crystal & space group & system & functional & remark & result \\
\hline
Nb$_4$N$_3$ & #139 & vacancy-assisted titanium migration, substitutional on the Nb site, paired with V_Nb & DFT-r2SCAN & - & Bader charge on Ti in the most stable configuration 1.67 e; m_Ti, lowest-energy state 0 Bohr magnetons; defect-induced volume change upon relaxation, lowest-energy state -5.5 Å3; d$_{min}$(Ti-N) in the lowest-energy configuration 2.09 Å \\
Ag(C$_2$H$_8$N$_2$)$_2$⁺ (aq) & - & roughly tetrahedral, singlet, ligand bound by 4 amine N; ligand, in any protonation state: ethylenediamine & B3LYP-D4/C-PCM with no outer waters & - & r$_{min}$(Ag–N_amine) 2.379 Å; longest Ag–amine N bond length 2.410 Å \\
glassy Nb$_2$O$_5$ & - & one N2 molecule, at one cell's bottleneck, in a ring of 6 Nb and 6 O atoms, centred 1.72 Å from the nearest atom of the undisturbed glass, closest contact N to O 2.41 Å, at the transition state & r2SCAN+rVV10 & a learned potential made the glass & guest harm. vib. freq. (highest, glass fixed) 2450 cm-1; 2nd highest harmonic frequency from the guest-only partial Hessian 350 cm-1; 3rd highest harmonic frequency from the guest-only partial Hessian 310 cm-1; harmonic vibrational frequency of the guest's 4th highest mode with the glass atoms frozen 240 cm-1; harmonic vibrational frequency of the guest's 5th highest mode with the glass atoms frozen 160 cm-1 \\
Ni(tmeda)Cl2 adsorbed on Ni/Si-terminated NiSi(111) precovered with 2.6 N(CH3)2 per nm² & - & 1.54 nm² cell, tmeda: tetramethylethylenediamine & RPBE//rev-vdW-DF2 & the same calculation in rev-vdW-DF2 missed its lab check on clean surfaces; an adsorbed state may be short-lived; it may split as it lands; may be bound too weakly, as this method favours another spin; it binds differently on the clean surface & change in adsorption energy relative to the clean surface (positive = weaker binding) 1.40 eV \\
reactant complex of the gas-phase oxidative addition Rh(EtCp)(CO) + H2S → RhH(EtCp)(SH)(CO) & - & multiplicity: singlet & PBE0-D3(BJ)//ωB97X-D3(BJ) & not checked against measurements & enthalpy change from the free reactants at 298 K -134.4 kJ/mol \\
germanium (Ge) & - & arsenic–vacancy pair (E center), at the measured lattice, charge 0, spin 1/2, about Cs symmetry, nucleus: Ge with 4 Ge at 2.44 to 2.49 Å, 5.85 Å from the atom with the most spin, mean of 2 alike & DD-PBE0 on HSE06 geometries & probably depends on the cell's size; sensitive to the k-mesh & atomic spin population (Voronoi partitioning) 0.033 electrons \\
NH2NH adsorbed on Mo(321) precovered with 12.6 NH per nm² & - & 1.11 nm² cell & rev-vdW-DF2 & - & shortest adsorbate-to-substrate N–Mo bond distance 2.18 Å; max. N-H bond length (adsorbate) 1.03 Å; adsorbate N–N bond length 1.46 Å \\
ZnInGaO4 & R3m & Sr on In's site & DD-RSH-CAM & - & Sr dopant offset from the lattice site at q = +1 0.19 Å \\
vanadium aluminum carbide (V$_2$AlC) & #194 & manganese at an interstitial site & PBEsol on r2SCAN geometries & not checked against measurements & heat of solution of Mn from bulk manganese 3.42 eV \\
amorphous indium-gallium oxide (3:1 In:Ga) & - & no defects & LAK on r2SCAN geometries & such values missed their lab check; a learned potential made the glass & site- and sample-averaged magnitude of the quadrupolar coupling C_Q for ¹⁷O (8 quenched samples) 3.23 MHz; mean ¹⁷O QCC magnitude (C_Q, lowest of 8 quenched configurations) 2.94 MHz; mean ¹⁷O QCC magnitude (C_Q, highest of 8 quenched configurations) 3.43 MHz; 1σ scatter of the mean absolute C_Q = e²qQ/h of ¹⁷O over 8 quenched samples 0.16 MHz; gallium-71 mean absolute C_Q (average of 8 quenched samples) 16.3 MHz; mean size of the quadrupole coupling C_Q of ⁷¹Ga, lowest of 8 quenched samples 14.6 MHz \\
monoclinic hafnium oxide & #14 & pair made of a tantalum substitutional on hafnium and a lanthanum substitutional on hafnium, charge -1, spin 1/2, about C1 symmetry, nucleus: Hf with 7 O at 2.06 to 2.26 Å, 3.41 Å from the atom with the most spin & DD-PBE0 on HSE06 geometries & hardly checked against measurements for such a metal; the isotropic part lacks core polarization & ¹⁷⁷Hf Fermi contact hyperfine interaction 8.33 MHz; axial part (A∥ − A$_{iso}$)/2 of the ¹⁷⁷Hf hyperfine tensor 0.30 MHz \\
gaseous Co(CO)(py) & - & name: carbonyl(pyridine)cobalt & ωB97M-V//ωB97X-D3(BJ) & not checked against measurements; a ground state's spin is unsure; spin-contaminated & adiabatic EA 0.69 eV \\